Calculated properties

* AlB2-type titanium diboride (10$\bar{1}$1), film thickness 8.1 Å: HSE06 work function 4.60 eV [experimental value: TiB2 (P6/mmm): work function 4.19 eV]
* SrSiAs$_2$ (110) (I$\bar{4}$2d, tetragonal), film thickness 7.5 Å: PBEsol EA 3.17 eV